the reaction Hf(MeCp)2N* + H* → Hf(MeCp)N* + MeCpH* on Hf/N-terminated HfN(100) (MeCpH: 1-methylcyclopentadiene) was studied in harmonic transition-state theory on rev-vdW-DF2 (remark: this method missed its lab check on barriers; an adsorbate's ring lies on the surface, and has nearly left its metal; the saddle is only one stage's, and another may be higher; the barrier may be far too high, as the path may not begin at the reactant's lowest pose; DFT didn't follow the whole path), where its log10 of the forward rate constant in s⁻¹ at 200 °C, per site at unit coverages equals -7.4, its log10 of the forward rate constant in s⁻¹ at 300 °C, per site at unit coverages equals -3.9 and its log10 of the forward rate constant in s⁻¹ at 400 °C, per site at unit coverages equals -1.4.
A silicon dopant on a lanthanum site (Si_La) in A-La₂O₃ (charge +1, nearly C3v symmetry, local vibrational mode: the 3rd highest of 3, mainly a stretch of O-Si) was studied in DFT-r2SCAN, where its fraction of the mode's kinetic energy localized on the defect's Si atom equals 0.36, its mode kinetic energy fraction on O at 1.68 Å from the defect's Si equals 0.17, its kinetic energy distribution (KED) fraction for the most strongly contributing of 3 O atoms located 1.65 Å from the defect Si equals 0.16, its fraction of the mode's kinetic energy on an O atom 1.65 Å from the defect's Si (2nd largest fraction among 3 such atoms) equals 0.15, its kinetic energy distribution (KED) fraction for the 3rd most contributing of 3 O atoms located 1.65 Å from the defect Si equals 0.14 and its angle between the c axis and the displacement of the defect Si atom equals 2 deg.